First-principles data

Within optB86b-vdW, the niobium vanadium molybdenum selenide NbV2MoSe6 (R3, rhombohedral) is found to have a density of states within about 0.2 eV of the Fermi energy of 0.691 states/eV per atom, a spin polarisation of the electronic states near the Fermi level of 19.33 % and a maximum site-projected spin moment of 1.143 Bohr magnetons.
PtAg intermetallic (P-6m2, hexagonal) (uniaxially strained by +2.25% along [0001]) was studied in PBEsol, where its volume per atom equals 16 A^3/atom.
A 2D sheet of hafnium titanium selenide Hf2TiSe6 (uniaxially strained by -1% along a shortest lattice vector) was studied in r2SCAN, where its calculated bandgap energy equals 0.3 eV.
Within LDA, Ti3Mo3Al4 intermetallic (Amm2, orthorhombic) is found to have a density of states within about 0.2 eV of the Fermi energy of 0.427 states/eV per atom.